Computed values

H-decorated O vacancy near the interface of amorphous HfO2 on amorphous SiO2, z = 0.8 Å into amorphous SiO2, with z = 0 at interface 1 by HISS (remark: one site in one model; a metastable level in HSE06; includes a wider rearrangement of the stack; the same calculation in HSE06 missed its lab check) -> transition level above valence band of amorphous HfO2 (0/-1) 3.22 eV
oxygen interstitial close to the amorphous HfO2/amorphous Al2O3 interface, 5.1 Å deep in the amorphous Al2O3 measured from interface #2, number of bonds: 2 to O for charge +2 e, 3 to Al for charge -2 e by HISS (remark: one site in one model; a metastable level in HSE06; the glass itself may hold the carrier; includes a wider rearrangement of the stack; the defect moves or rebonds away from this site; not converged with the cell's size; the same calculation in HSE06 missed its lab check) -> transition level above valence band of amorphous HfO2 (-1/-2) 0.83 eV